Calculated properties

| crystal | space group | case | functional | remark | min(HER margin, OER margin) at pH = 7 (HSE06, most stable surface) [eV] |
|---|---|---|---|---|---|
| Li2CdSiSe4 | I-42m | (001) surface, against: water | band alignment (HSE06, as a correction to r²SCAN+rVV10) | about 0.7 eV more on a face of like energy | -0.07 |